Calculated properties

crystal; symmetry; case; functional; remark; E_surf [J m⁻²]
BaZrGe3O9; P-6c2; (10-10) surface; r2SCAN; may be polar; 1.28
Ta2V3Ge; P63/mmc; (20-23) surface; r2SCAN; -; 2.72
PrPdSb; P63/mmc; (11-24) surface; r2SCAN; -; 0.96
SrPdCu; Imma; (101) surface, another cut; r2SCAN; -; 0.76